Computed values

KNaNb2O6 (P4/mmm) by PET-OMAD-S (machine-learned potential) (remark: doubtful: the cell and its end members may not have kept one structure) -> excess enthalpy over a mechanical mixture of P4/mbm NaNbO₃ and P4/mbm KNbO₃ 8.000 meV atom⁻¹